Calculated properties

wurtzite GaN, Cl replacing N, charge +2, atom: Ga with 3 N at 1.88 to 1.89 Å and 1 Cl at 2.37 Å, 2.4 Å from the defect by r2SCAN => Bader charge of Ga (ground state) 1.58 e, change in the Bader charge of Ga (from the perfect crystal) -0.03 e
monoclinic Ga₂O₃, In replacing Ga next to an O vacancy, charge 0, on the O site with 3 Ga at 1.84 to 1.94 Å and the Ga site with 4 O at 1.84 to 1.87 Å, atom: Ga with 3 O at 1.86 to 1.91 Å and 1 In at 2.56 Å, 1.7 Å from the defect by r2SCAN => Bader charge of Ga (ground state) 1.40 e, change in the Bader charge of Ga (from the perfect crystal) -0.51 e